Calculated properties

Ag1 Cr1 F1 O3 in C2/m, No. 12, nitrogen substitutional on oxygen (1-fold site), site fraction 1/12 by r²SCAN+D3(BJ) → total spin magnetic moment of the cell 1 Bohr magnetons, largest local spin magnetic moment μ_spin 0.359 Bohr magnetons
ordered MoGe0.75Si1.25 in P4mm, No. 99, neutral molybdenum on the germanium site (site 3 of 3), periodic cell with 48 atoms by GGA-PBEsol → D(E) averaged from about 0.4 eV below to about 0.4 eV above EF 0.256 states/eV per atom
Ni1 Pd2 Te2 in Ibam, No. 72 by r²SCAN+rVV10 → mean atomic volume 18 A^3/atom
Ba3Ta2O8 in R-3m by r²SCAN → calculated maximum bandgap in the neighbourhood of the Fermi energy 5.220 eV, calculated E_LUMO − E_HOMO 5.220 eV